Calculated properties

* amorphous InGaZnO4 (cooled at 270 K/ps), H atom (neighbours Zn at 1.79 Å (which has 4 O), In at 2.06 Å (4 O); nearest O at 2.43 and 2.52 Å) with the most spin in its sphere at interstitial H (charge 0; as H on metal; nearest metals Zn at 1.8 Å, In at 2.1 Å, In at 2.7 Å, Ga at 3.2 Å and In at 3.5 Å): r2SCAN meta-GGA (remark: a learned potential made the glass; the structure isn't a minimum in HSE06; this form is never the stable one in HSE06) net s spin on the atom (in its PAW sphere) 0.174 electrons